DFT results

Ca3MgTe4 (P4/mmm) by r2SCAN+rVV10 -> bulk over shear modulus 1.54, longitudinal sound speed 4.27 km/s, transverse sound speed 2.52 km/s, mean sound speed 2.79 km/s, Debye temperature 266 K, minimum lattice thermal conductivity 0.53 W/(m K)